Calculated properties

Within r2SCAN, wurtz-stannite Li2CdGeO4(010) is found to have an ionisation energy of 6.43 eV.